Compound & Space group & System & Theory & Remark & Result \\
\hline
LuNbO$_4$ & Cmc2$_1$, #36 & - & r²SCAN+D3(BJ)-ATM & - & average electronic part of the relative permittivity 4.712; directionally averaged long-wavelength refractive index 2.171 \\
Hf$_2$Zr$_3$TaCu$_2$ & I4mm, #107 & - & PET-OMat-S (machine-learned potential) & - & polycrystalline shear wave velocity 2.320 km/s; Debye temperature from elastic constants 286.5 K \\
W$_3$Ru & Pm-3m, #221 & - & AM05 & - & cell volume per atom 15.0 Å³ per atom \\
HfW$_2$C$_2$ & R-3m, #166 & - & optB88-vdW & doubtful: it includes the strain energy of another functional's geometry & enthalpy of formation -0.49 eV/atom \\
ordered TiPtGe$_{0.5}$Sn$_{0.5}$ & R3m, #160 & - & DFT (LDA) & - & K$_0$ 168 GPa \\
BaSrCuAg & F-43m, #216 & - & WC & - & enthalpy of formation 0.02 eV/atom \\
Mg$_3$GaC & Pm-3m, #221 & - & WC & without LO-TO splitting & highest-frequency Γ mode without LO–TO splitting 568 1/cm \\
Li$_2$TlAsTe$_4$ & I-42m, #121 & - & DFT-PBEsol & - & enthalpy of formation -0.34 eV/atom \\
Sr$_2$SnI$_6$ & C2/m, #12 & +3% biaxial strain in (001), no Poisson relaxation & rVV10 & without LO-TO splitting & highest-frequency Γ mode without LO–TO splitting 134 1/cm \\
VIr$_5$ & Cmmm, #65 & - & DFT-PBEsol & doubtful: it relaxed to a cell whose proportions differ from the given one's by over 8% & cell volume per atom 13.8 Å³ per atom \\
ordered Cd$_{0.5}$Zn$_{0.5}$Se$_{0.25}$Te$_{0.75}$ & P-4m2, #115 & - & PBE0 & - & cell volume per atom 30.3 Å³ per atom \\
Zn$_6$HfO$_8$ & Fm-3m, #225 & - & SevenNet-l3i5 (machine-learned potential) & - & lowest optical phonon frequency at Γ (imaginary shown as negative) 17.90 1/cm \\